Computed values

Sc2ZrZn6 [P6/mmm, #191] by DFT (r2SCAN) -> bulk elastic modulus 95 GPa
Hf2ZrFeIr2Al3 [Cm, #8] by DFT (r2SCAN) -> nearest-neighbour bond length d(Fe–Al) 2.45 angstrom, nearest-neighbour bond length d(Ir–Al) 2.68 angstrom, nearest-neighbour bond length d(Hf–Ir) 2.75 angstrom, nearest-neighbour bond length d(Zr–Ir) 2.78 angstrom
LaAg5 [P6/mmm, #191] by DFT (r2SCAN) -> cell volume per atom 21.2 Å³/atom
W5Mo4 [C2/m, #12] by DFT (r2SCAN) -> worst-axis ρ0λ 8.87 ×10⁻¹⁶ Ω m²
PdRhTiSe4 [Cm, #8] by DFT (r2SCAN) -> ε′(633 nm) 1.6, Im(ε) at 633 nm 15
CaMgTi2O6 [C2/c, #15] by DFT (r2SCAN) -> ΔHf -3.25 eV atom⁻¹
Dy4Te3S4 [C2/m, #12] by hybrid DFT (HSE06) (remark: 4f levels left out) -> computed direct band gap 2.09 eV, computed energy gap including spin-orbit interaction 2.01 eV, computed spin-orbit-corrected direct band-gap energy 2.02 eV
AgScSe2 [P-42_1m, #113] by DFT (r2SCAN) -> ΔE_hull 35 meV/atom, atomisation energy per atom 4.23 eV atom⁻¹, density 5.88 g cm⁻³ [expt.: AgScSe2 (orthorhombic, AgErSe2 type, P212121): density = 5.33 g/cm³ (X-ray density)]
beta-Zn2(SeO3)Cl2 by r²SCAN+rVV10 shifted to the HSE06 gap -> n (λ = 589 nm, E at 44° to c) 1.77, refractive index at 589 nm for light polarized at 34° to a 1.82, index of refraction along b at a wavelength of 589 nm 1.85 [expt.: Zn2(SeO3)Cl2 (sophiite, Pccn): refractive index = 1.726 (at 589 nm, middle principal value)]
baddeleyite-type hafnium(IV) oxide by GW (G0W0@r²SCAN) -> computed electronic band gap 6.19 eV [expt.: band gap = 6.0 eV (monoclinic, approximate)]
Na2LiInSb2 [Ibam, #72] by r²SCAN+rVV10 -> ΔHf -0.54 eV atom⁻¹
Pt2CuGa [Cmmm, #65] by DFT (r2SCAN) (remark: metallic, and in good metals electrons carry most of the heat) -> bulk/shear modulus ratio 3.09, longitudinal speed of sound 4.42 km s⁻¹, transverse sound velocity 2.10 km s⁻¹, mean sound speed 2.36 km s⁻¹, θ_Debye 292 K, minimum phonon thermal conductivity 0.83 W/mK
Sc6CO3N2 [C2/m] by DFT (r2SCAN) -> abs. cross section per particle volume (small sphere in water, 400–700 nm) 11 μm²/μm³, abs. cross section per particle volume (small sphere in water, 700–1350 nm) 36 μm²/μm³
Ca2CoHfO6 [P2_1/c, #14] by r²SCAN+U -> computed electronic band gap 1.69 eV
Sr2Au2In [C2/c] by DFT (r2SCAN) -> ΔHf -0.75 eV atom⁻¹
Fr2RbNiF6 [I4/mmm, #139] by r²SCAN+U shifted to the HSE06 gap -> n(E ⊥ c) at 589 nm 1.63, n (E ∥ c, λ = 589 nm) 1.56
ZnGaCr4S8 [F-43m, #216] by DFT (r2SCAN) -> normalized first moment of the occupied Cr 3d projected density of states about EF -3.54 eV, sulfur 3p occupation number per atom 4.7, normalized first moment of the occupied S 3p projected density of states about EF -4.69 eV
Ba3CaGe2O8 [P-3m1, #164] by r²SCAN shifted to the HSE06 gap -> absorption threshold for vertical transitions at α = 1 μm⁻¹ 6.09 eV, computed absorption onset energy minus bandgap 0.10 eV, absorption threshold for vertical transitions at α = 10 μm⁻¹ 6.77 eV, α_dir(589 nm) 0.00 per μm, maximum theoretical PV efficiency for a 0.5-micrometer-thick absorber (direct absorption only) 0.0 %
Y2Pd6P3 [P-62m, #189] by DFT (r2SCAN) -> ωp 3.18 eV, root mean square (RMS) electron velocity on the Fermi surface 4.05 ×10⁵ m/s, resistivity–mean free path product (ρλ) 20.7 ×10⁻¹⁶ Ω m², smallest principal plasma frequency 2.93 eV, maximum plasma frequency 3.63 eV, ρ0λ along the best axis 16.0 ×10⁻¹⁶ Ω m²
YRuAl [Pnma, #62] by DFT (r2SCAN) -> ε′(633 nm) -1.8, Im(ε) at 633 nm 24
NaPrTe2 [Fd-3m] by r²SCAN+rVV10 shifted to the HSE06 gap (remark: 4f levels left out) -> refractive index n (λ → ∞) 2.66, high-frequency dielectric constant 7.08, real part of the complex refractive index at 589 nm 3.10, absorption threshold for vertical transitions at α = 1 μm⁻¹ 2.30 eV, computed absorption onset energy minus bandgap 0.67 eV, absorption threshold for vertical transitions at α = 10 μm⁻¹ 2.60 eV
La4CuTe3 [Cmmm, #65] by hybrid DFT (HSE06) -> computed electronic band gap 0.00 eV
CaY2AlO [P4/mmm, #123] by DFT (r2SCAN) (remark: metallic, and in good metals electrons carry most of the heat) -> κe (Wiedemann–Franz, 300 K) 26 W/mK, bulk/shear modulus ratio 1.36, longitudinal speed of sound 6.17 km s⁻¹, transverse sound velocity 3.75 km s⁻¹, mean sound speed 4.15 km s⁻¹, θ_Debye 446 K, minimum phonon thermal conductivity 0.99 W/mK
Y5Cu4Au [P4/mmm, #123] by DFT (r2SCAN) -> absorptive part of the interband relative permittivity at 0.5 eV 50, absorptive part of the interband relative permittivity at 0.75 eV 49, absorptive part of the interband relative permittivity at 1 eV 34, absorptive part of the interband relative permittivity at 1.25 eV 14, absorptive part of the interband relative permittivity at 1.5 eV 7.1, absorptive part of the interband relative permittivity at 2 eV 5.2